First-principles data

crystal  space group  case  functional  remark  result
SnNbBa$_2$O$_6$  Fm-3m, no. 225  -  TPSS  -  formation energy -2.56 eV per atom
ZrGe$_2$  Fddd, no. 70  -  HSE  -  formation energy -0.58 eV per atom
TiLaSi  P4/nmm, no. 129  -  GGA-PBEsol  -  lowest optical phonon at the zone centre (negative if imaginary) 80.04 cm⁻¹
PbSnSr$_6$NF  F-43m, no. 216  -  HSE  -  lattice constant a 10.48 Å; density 5.109 g/cm³; mean distance to the nearest neighbour 2.780 Å
NbZrN$_2$  Pmma, no. 51  -  HSE  -  density of states within about 0.2 eV of the Fermi level 0.310 states/eV per atom
Ga$_4$P$_2$AsSb  P-4m2, no. 115  -  PET-OMat-S (machine-learned potential)  -  bulk modulus 61 GPa
zircon-type VLuO$_4$  I4$_1$/amd, no. 141  +0.8% biaxial strain in the (001) plane  r²SCAN  -  lowest optical phonon at the zone centre (negative if imaginary) 106.1 cm⁻¹
AgInTe2O8  C2/m  +1.5% biaxial strain in the (001) plane  GGA-PBEsol  doubtful: it relaxed to a cell whose proportions differ from the given one's by over 8%  volume 16.3 Å³ per atom